DFT results

formula & space group & system & functional & remark & absolute Seebeck coefficient S(T = 600 K) at doping level N = 1e+18 cm⁻³ [uV/K] & absolute Seebeck coefficient S(T = 600 K) at doping level N = 1e+19 cm⁻³ [uV/K] & absolute Seebeck coefficient S(T = 600 K) at doping level N = 1e+20 cm⁻³ [uV/K] & absolute Seebeck coefficient S(T = 600 K) at doping level N = 1e+21 cm⁻³ [uV/K] \\
\hline
tetragonal GaCd2CuTe4 & I-42m & holes & r2SCAN + SOC & The undoped crystal's own electrons and holes change the coefficient by 10 μV/K or more up to 10¹⁹ per cm³ at 900 K, and the second set's often at heavier doping and lower temperature too. Those values hang on the gap, and on giving electrons and holes the same relaxation time. r2SCAN usually makes a gap too narrow. HSE06 gives these bands a gap of 1.09 eV & 558 & 368 & 184 & 64 \\